First-principles data

We ran DFT (PBE) on Pd5SmGe [P4/mmm, tetragonal] and found that its ΔEf is -0.70 eV/atom.
When La5Al8 [Immm] is calculated with DFT (r2SCAN), the volume is 27.1 Å^3/atom.
When Zr2ZnN [Cmcm] is calculated with r2SCAN+rVV10, the volume is 15.5 Å^3/atom.
When AlYF6 [Fm-3m, cubic] is calculated with DFT (r2SCAN), the density is 3.04 g cm⁻³, the energy above the convex hull of competing phases is 42 meV/atom and the cohesive energy Ec is 5.74 eV/atom.
We ran DFT (r2SCAN) on ordered NaFeSe0.5S1.5 [P2_1, monoclinic] and found that its magnetic moment per atom is 0.00 μ_B/atom.
We ran DFT (r2SCAN) on CoYC2 [Cc, monoclinic] and found that its ΔEf is -0.39 eV/atom.
When Zr2SbSe5I [C2/m, monoclinic] (NSP calculation) is calculated with r2SCAN+rVV10, the calculated direct gap Eg^dir is 0.79 eV.
We ran DFT (PBE) on BePt2NaB [Fdd2, orthorhombic] and found that its density is 9.29 g cm⁻³, its cohesive energy Ec is 4.86 eV/atom and its density of states at the Fermi level is 0.06 per eV per atom.